First-principles data

| crystal | symmetry | functional | lattice thermal conductivity in its best direction at 300 K by the Boltzmann equation in HSE06 [W/(m K)] |
|---|---|---|---|
| silica | I-42d | HSE06 | 8.70 |